DFT results

a-InGaZnO₄ cooled at a rate of 270 × 10¹² K/s, Zn atom (neighbours O at 1.91, 1.95 and 1.96 Å; H at 1.71 Å; nearest metal Zn at 2.81 Å; 1.71 Å from the defect) at interstitial H (charge 0; as H on metal; nearest metals Zn at 1.7 Å, Zn at 1.9 Å, In at 2.7 Å, Ga at 2.9 Å and Ga at 3.1 Å) by HSE06 on r2SCAN geometries (remark: a learned potential made the glass; the structure isn't a minimum in HSE06; this form is never the stable one in HSE06) -> site-projected s spin magnetisation (PAW sphere) 0.002 electrons, l = 1 projected spin population in the atom's PAW augmentation sphere 0.033 electrons, d component of the site-projected spin magnetisation (PAW sphere) 0.044 electrons